1. TlYIn2I6 in R3: r²SCAN+rVV10 closest Y–I contact distance 3.01 Å, closest Tl–I contact distance 3.38 Å, closest In–I contact distance 3.43 Å
2. sodium cobalt platinum oxide Na<sub>2</sub>CoPt<sub>2</sub>O<sub>6</sub> in C2/m: r²SCAN+U closest Pt–O contact distance 2.03 Å, closest Co–O contact distance 2.06 Å, closest Na–O contact distance 2.39 Å
3. Sr<sub>2</sub>Zn<sub>3</sub>(PO<sub>4</sub>)<sub>2</sub>(TeO<sub>3</sub>)<sub>2</sub> in P2<sub>1</sub>/c: r2SCAN closest P–O contact distance 1.52 Å, closest Te–O contact distance 1.89 Å, closest Zn–O contact distance 1.93 Å, closest Sr–O contact distance 2.53 Å
4. gold scandium nitride AuSc<sub>3</sub>N<sub>2</sub> in P6<sub>3</sub>/mmc: r2SCAN closest Sc–N contact distance 2.20 Å, closest Au–Sc contact distance 2.93 Å
5. NiRh<sub>4</sub>Pt<sub>3</sub> intermetallic in I4/mmm: r2SCAN closest Ni–Rh contact distance 2.67 Å, closest Rh–Pt contact distance 2.67 Å, closest Pt–Pt contact distance 2.70 Å
6. SeO2 in P212121: r²SCAN+rVV10 closest Se–O contact distance 1.62 Å
7. lithium actinium neptunium nitride LiAcNp<sub>2</sub>N<sub>4</sub> in Cmcm: r2SCAN closest Li–N contact distance 1.98 Å, closest Np–N contact distance 2.26 Å, closest Ac–N contact distance 2.68 Å
8. KCu2F8 in I422: r2SCAN closest Cu–F contact distance 1.74 Å, closest K–F contact distance 2.72 Å
9. K2USb2Se6 in C2/m: r²SCAN+rVV10 closest U–Se contact distance 2.82 Å, closest Sb–Se contact distance 2.84 Å, closest K–Se contact distance 3.29 Å
10. chromium titanium telluride CrTiTe<sub>4</sub> in P2/m: r²SCAN+rVV10 closest Cr–Te contact distance 2.72 Å, closest Ti–Te contact distance 2.75 Å
11. VRh<sub>4</sub>Ga<sub>3</sub> intermetallic in P4/mmm: r2SCAN closest Rh–Ga contact distance 2.59 Å, closest V–Rh contact distance 2.63 Å
12. La3Co2Ni4 in C2/m: r2SCAN closest Co–Ni contact distance 2.27 Å, closest Ni–Ni contact distance 2.35 Å, closest La–Co contact distance 3.05 Å, closest La–Ni contact distance 3.08 Å